Simulation summary

With r2SCAN, we obtain for an In atom (neighbours O at 2.08, 2.09, 2.14, 2.19 and 2.43 Å; nearest metal Ga at 3.33 Å; 3.09 Å from the defect) at interstitial H (charge 0; as H on metal; nearest metals Ga at 2.1 Å, Ga at 2.2 Å, Ga at 2.9 Å, Ga at 2.9 Å and In at 3.1 Å) in a-InGaO (In:Ga = 1:5) (remark: a learned potential made the glass; the structure isn't a minimum in HSE06; this form is never the stable one in HSE06) a s contribution to the local spin moment in the PAW sphere of -0.002 electrons, a np↑ − np↓ within the atomic PAW sphere of -0.002 electrons and a nd↑ − nd↓ in the atom's PAW sphere of 0.000 electrons.

With PBE0-D3(BJ)//ωB97X-D3(BJ), we obtain for H atom loss from gaseous InH3(NH3) to form InH2(NH3) (remark: not checked against measurements) a bond dissociation energy (BDE) at 0 K of 3.04 eV.